First-principles data

With r2SCAN, we obtain for Sb-doped Si3Ge (P-4m2, 1.56% of Ge sites substituted, 1.9×10²⁰ cm⁻³) (ordered alloy phase, periodic dopants in the neutral charge state, undoped r2SCAN lattice vectors, spin-orbit effects omitted) (remark: not checked against measurements) a free-electron-to-donor ratio n/N_D of 1.
Calculations on Si3Ge (P-4m2) with Sb on 0.521% of the Si sites (1.9×10²⁰ cm⁻³) (ordered alloy, periodic array of neutral dopants, site beside 2 Si and 2 Ge, at the undoped r2SCAN lattice, site symmetry mm2, no spin-orbit coupling) with TASK on r²SCAN geometries (remark: not checked against measurements; another form is close in energy, and other methods may prefer it) yield a free-electron-to-donor ratio n/N_D of 1.
Calculations on 2H-WSe2 (P63/mmc) with Br on 1% of the Se sites (3.2×10²⁰ cm⁻³) (bulk layered crystal, periodic array of neutral dopants, at the undoped r2SCAN+rVV10 lattice, no spin-orbit coupling) with r²SCAN on r²SCAN+rVV10 geometries (remark: not checked against measurements; one dopant per cell can't show mixed charge states) yield a free-electron-to-donor ratio n/N_D of 1.
With r2SCAN, we obtain for Te-doped Si3Ge (P-4m2, 0.521% of Si sites substituted, 1.9×10²⁰ cm⁻³) (ordered (non-random) alloy, ordered array of neutral dopants, site adjacent to 2 Si and 2 Ge atoms, undoped-host r2SCAN cell, site point group C2v, SOC off) (remark: not checked against measurements; another form is close in energy, and other methods may prefer it; one dopant per cell can't show mixed charge states) a free-electron-to-donor ratio n/N_D of 2.
With LAK on r²SCAN geometries, we obtain for InGaZnO4 (R3m) doped with hafnium to 4.9×10²⁰ atoms/cm³ (4% of the zinc sites) (ordered uncharged dopants in a crystal with separate gallium and zinc layers, r2SCAN-optimized lattice of the undoped material, spin-orbit effects ignored) (remark: not checked against measurements) a free-electron-to-donor ratio n/N_D of 2.
Calculations on cubic BN (F-43m) containing 1.3×10²¹ cm⁻³ substitutional S on N sites (1.56% site fraction) (neutral dopants arranged periodically, fixed undoped r2SCAN cell, without spin-orbit interaction) with HSE06 on r²SCAN geometries (remark: not checked against measurements) yield a free-electron-to-donor ratio n/N_D of 1 and a theoretical forbidden energy gap of the dopant-free host of 5.786 eV.
Calculations on 2H-WS2 (P63/mmc) with I on 6.25% of the S sites (2.3×10²¹ cm⁻³) (bulk layered crystal, periodic array of neutral dopants, at the undoped r2SCAN+rVV10 lattice, no spin-orbit coupling) with LAK on r²SCAN+rVV10 geometries (remark: not checked against measurements; one dopant per cell can't show mixed charge states) yield a free-electron-to-donor ratio n/N_D of 1.
With LAK on r²SCAN geometries, we obtain for CdSe:Al (wurtzite, P6₃mc) with Al replacing 1.39% of the Cd atoms (2.4×10²⁰ cm⁻³) (periodic dopant array, charge state q = 0, cell fixed to the undoped r2SCAN+rVV10 lattice, no SOC) (remark: not checked against measurements) a free-electron-to-donor ratio n/N_D of 1.
Calculations on cubic BN (F-43m) containing 2.7×10²¹ cm⁻³ substitutional Sn on B sites (3.12% site fraction) (neutral dopants arranged periodically, fixed undoped r2SCAN cell, without spin-orbit interaction) with TASK on r²SCAN geometries (remark: not checked against measurements) yield a free-electron-to-donor ratio n/N_D of 1.
Calculations on BAs (F-43m) with Se on 3.12% of the As sites (1.1×10²¹ cm⁻³) (periodic array of neutral dopants, at the undoped r2SCAN lattice, no spin-orbit coupling) with TASK on r²SCAN geometries (remark: not checked against measurements) yield a free-electron-to-donor ratio n/N_D of 1.